GFN1-xTB (tight binding) predicts that MoW₃S₃Se₅ (space group P3m1, #156) ((0001) in-plane biaxial strain of -1%) (remark: doubtful: it relaxed to a cell whose proportions differ from the given one's by over 8%) has a volume per atom of 17.9 Å^3/atom. DFT (LDA) predicts that MgBa₄Te₅ (space group R3̄m, #166) has a volume per atom of 37.3 Å^3/atom. DFT-r2SCAN predicts that MnCd₄Se₂Te₃ (space group Imm2, #44) (remark: not the ground state) has a volume per atom of 31.9 Å^3/atom. DFT-PBEsol predicts that MgNa₂SiTe₄ (space group I4̄2m, #121) has a volume per atom of 28.3 Å^3/atom. DFT-r2SCAN gives ordered Si₀.₅Sn₀.₅ (space group Pmm2, #25) a volume per atom of 27.1 Å^3/atom. rVV10 gives W2TiMoTe8 (space group P-6m2) (-1.5% uniaxial strain along [11-20]) a volume per atom of 26.9 Å^3/atom. DFT-HSE06 predicts that PbCs₂Sb₂ (space group Ibam, #72) has a volume per atom of 49.7 Å^3/atom. BEEF-vdW gives MgZr2Ir3 (space group P4/mmm) a volume per atom of 17.4 Å^3/atom. vdW-DF2 predicts that AlInSbBi (space group Pmm2) (-2.4% biaxial strain in the (010) plane) has a volume per atom of 36.8 Å^3/atom. rMS-RPBEl predicts that GaAu₂Y₃ (space group P4/mmm, #123) has a volume per atom of 23.2 Å^3/atom. DFT-PBEsol predicts that AgCuCa (space group Imma, #74) has a volume per atom of 19.0 Å^3/atom. DFT-PBEsol gives BiScO₄ (space group C2/c, #15) a volume per atom of 11.8 Å^3/atom. DFT-HSE06 predicts that SiGeN₂O (space group P1, #1) has a volume per atom of 12.2 Å^3/atom. r²SCAN+SOC predicts that Nb4Mo3Pt (space group Pmmm) (+3% biaxial strain in the (001) plane) has a volume per atom of 17.2 Å^3/atom. MACE-MPA-0 (machine-learned potential) gives SrMgZnAl2 (space group I-4m2) a volume per atom of 23.4 Å^3/atom. DFT (LDA) gives YGaO2Te (space group P4mm) a volume per atom of 17.5 Å^3/atom.